Calculated properties

Compound & Symmetry & Functional & Remark & BTE-calculated LTC along the a axis at 300 K using r2SCAN [W/mK] & b-axis κ_l at T = 300 K obtained by solving the BTE with the r²SCAN functional [W/mK] & Lattice thermal conductivity κ_L in the c direction at 300 K from the phonon BTE with the r2SCAN functional [W/mK] & Directionally averaged lattice thermal conductivity κ_l at 300 K for a monoisotopic composition (Peierls–Boltzmann equation, r2SCAN) [W/mK] & r2SCAN-BTE phonon thermal conductivity at 300 K, maximised over all directions [W/mK] \\
\hline
tetragonal Sn2Sc2Ca2O & No. 139 & r²SCAN & without scattering by electrons; metallic, and in good metals electrons carry most of the heat; the lattice part leaves out scattering by electrons, so may be too high & 7.12 & 7.12 & 1.99 & 5.52 & 7.12 \\